r²SCAN ΔSCF gives an O atom (of a hydroxyl; neighbours In at 2.22 Å (which has 5 O), In at 2.27 Å (5 O), In at 2.33 Å (5 O); H at 0.980 Å; 0.98 Å from the defect) at an O vacancy holding two H (charge +2; as one H on metal and a hydroxyl; the missing O was bonded to 2 In, 1 Ga and 1 Zn; nearest metals Ga at 1.9 Å, In at 2.2 Å, In at 2.6 Å, Zn at 2.6 Å and Zn at 3.5 Å) in reduced-density amorphous InGaZnO4 (ρ = 4.75 g cm⁻³) (remark: a learned potential made the glass; without the cell's charged background, about 0.2 eV higher per unit of positive charge) an O 1s chemical shift in binding energy, referenced to the average of all O sites in the defect-free film of 1.88 eV. PBEsol on HSE06 geometries predicts that a Cr-for-Si substitution (CrSi) in low quartz (silica) (charge -1, spin 3/2, about C2 symmetry, nucleus: O with 2 Si at 1.60 to 1.63 Å, 3.62 Å from the atom with the most spin, mean of 2 alike) has an isotropic hyperfine interaction with the oxygen-17 nucleus of -1.27 MHz, a ¹⁷O dipolar hyperfine coupling T (A∥ = a_iso + 2T) of -0.24 MHz, a ¹⁷O NQCC of -5.32 MHz and an atomic spin population (Voronoi partitioning) of 0.002 electrons.